DFT results

Calculations on BaCa7Nb8F48 (space group P1) with HSE06 yield a computed VBM–CBM gap of 2.29 eV. Calculations on an interstitial H atom (H$_{i}$) in W$_{3}$Mo$_{3}$Ge$_{2}$Si$_{10}$ (space group Cmmm, #65) with r²SCAN (remark: in a cell of 36 atoms) yield a binding energy for single-H insertion of -1.38 eV and a volume occupied by a single inserted H atom of 3.1 Å^3.